DFT results

Compound	System	Method	Remark	⁶⁷Zn NQCC (C_Q) [MHz]	Asymmetry parameter η of the electric field gradient tensor
amorphous InGaZnO₄ (a-InGaZnO₄)	Zn atom (bonded to 4 O; 2.71 Å from the defect) at an O vacancy holding two H (charge +2; as one H on metal and a hydroxyl; the missing O was bonded to 2 In, 1 Ga and 1 Zn; nearest metals In at 2.0 Å, Zn at 2.1 Å, Ga at 2.3 Å, In at 2.8 Å and Zn at 3.2 Å)	r²SCAN	such values missed their lab check; a learned potential made the glass	-21.8	0.64